Formula & Symmetry & System & Theory & Remark & Result & measured \\
\hline
Sc2TiSiO7 & Cm & [100] axis strained uniaxially by +1% & DFT (PBEsol) & doubtful & effective mass of electrons 2.95 m0 & - \\
strontiofluorite (strontium difluoride) & - & -0.5% isotropic strain within the (110) plane & DFT (PBEsol) & - & theoretical minimum direct band gap 7.015 eV & - \\
BaSrCoNiO5 & Pmmm & - & r2SCAN meta-GGA & - & magnetic moment per atom 0.5 Bohr magnetons per atom & - \\
CrN & I4/mmm & at 2.5 GPa & DFT (PBE) & doubtful & density of states within about 0.4 eV of the Fermi energy 0.545 states/eV per atom & - \\
kappa-Fe3AlC & Pm-3m & - & r2SCAN meta-GGA & doubtful & atomic volume 11 Å^3/atom & - \\
In2GaAlAs4 & Pmm2 & +0.5% isotropic strain within the (100) plane & DFT (PBE) & - & theoretical Eg 0.0 eV & - \\
SmLaRh2Ni2 & Imm2 & - & PET-OMat-S (machine-learned potential) & - & formation energy per atom -0.5 eV per atom & - \\
Ba2CaTeO6 & Fm-3m & at 6 GPa & DFT (PBE) & - & lowest Γ-point phonon frequency excluding acoustic modes (imaginary reported as negative) -53.05 1/cm; relative permittivity εr (electronic contribution, averaged over directions) 3.990 & - \\
Mn2AsPS6 & - & sheet, +3% biaxial strain in its plane & DFT-LDA & - & electron affinity 5.5 eV & - \\
6H-zinc(II) sulfide & - & -4.5% isotropic strain within the (0001) plane & DFT (PBE) & - & theoretical minimum direct band gap 1.990 eV & unstrained ZnS (6H, P63mc): band gap = 3.84 eV \\
Al3NP2 & P3m1 & +1.5% isotropic strain within the (0001) plane & r2SCAN meta-GGA & - & lowest Γ-point phonon frequency excluding acoustic modes (imaginary reported as negative) 102.0 1/cm & - \\
LiSbSe2 & P3m1 & - & DFT (PBE) & - & atomic volume 30 Å^3/atom & - \\